Simulation summary

[DD-PBE0 on HSE06 geometries] 3C-SiC (F-43m), B on C's site next to B on Si's site, 3C polytype, charge +1, spin 1/2, about Cs symmetry, nucleus: C with 4 Si at 1.88 to 1.89 Å, 6.16 Å from the atom with the most spin, mean of 2 alike (remark: probably depends on the cell's size): isotropic ¹³C hyperfine coupling constant = 2.26 MHz, ¹³C anisotropic hyperfine parameter b (A∥ = a + 2b) = 2.40 MHz, Voronoi atomic spin population ρ = 0.021 electrons
[HSE06] diamond (C), Cr at a substitutional site (Cr_C), charge 0, spin 1, about Td symmetry, nucleus: C with 4 C at 1.50 to 1.56 Å, 2.57 Å from the atom with the most spin, mean of 12 alike: isotropic ¹³C hyperfine coupling constant = 13.3 MHz, ¹³C anisotropic hyperfine parameter b (A∥ = a + 2b) = 1.61 MHz, Voronoi atomic spin population ρ = 0.015 electrons, atomic s spin population ρs (PAW sphere) = 0.004 electrons, integrated p spin density inside the atomic PAW sphere = 0.009 electrons
[HSE06] monoclinic ZrO2 (P2_1/c, monoclinic), C–Si complex (C_O–Si_Zr), charge -1, spin 1/2, on the O site with 4 Zr at a mean 2.21 Å, about C1 symmetry, nucleus: C with 1 Si at 1.86 Å and 3 Zr at 2.35 to 2.57 Å, part of the defect and with the most spin (remark: this charge is never the stable one): isotropic ¹³C hyperfine coupling constant = 47.8 MHz, ¹³C anisotropic hyperfine parameter b (A∥ = a + 2b) = 59.4 MHz, Voronoi atomic spin population ρ = 0.720 electrons, atomic s spin population ρs (PAW sphere) = 0.019 electrons, integrated p spin density inside the atomic PAW sphere = 0.340 electrons
[DD-PBE0 on HSE06 geometries] monoclinic HfO2 (P2_1/c, monoclinic), C–S complex (C_O–S_O), charge +1, spin 1/2, on the O site with 3 Hf at a mean 2.08 Å and the O site with 3 Hf at a mean 2.08 Å, about C1 symmetry, nucleus: C with 1 S at 1.72 Å and 3 Hf at 2.20 to 2.37 Å, part of the defect and with the most spin: isotropic ¹³C hyperfine coupling constant = 52.9 MHz, ¹³C anisotropic hyperfine parameter b (A∥ = a + 2b) = 57.1 MHz, Voronoi atomic spin population ρ = 0.624 electrons
[r²SCAN on HSE06 geometries] wurtzite AlN (P63mc), C on N's site next to Zr on Al's site, charge +1, spin 1/2, about C3v symmetry, nucleus: C with 3 Al at 1.97 Å and 1 Zr at 2.10 Å, part of the defect and with the most spin (remark: in a test radical the isotropic part was over 25% off the all-electron value): isotropic ¹³C hyperfine coupling constant = 93.6 MHz, ¹³C anisotropic hyperfine parameter b (A∥ = a + 2b) = 60.0 MHz
[r²SCAN on HSE06 geometries] BN (F-43m), C on N's site next to a vacancy of N, charge -1, spin 1/2, about Cs symmetry, nucleus: C with 4 B at 1.56 to 1.59 Å, part of the defect, 3.86 Å from the atom with the most spin (remark: in a test radical the isotropic part was over 25% off the all-electron value): isotropic ¹³C hyperfine coupling constant = -3.88 MHz, ¹³C anisotropic hyperfine parameter b (A∥ = a + 2b) = 0.71 MHz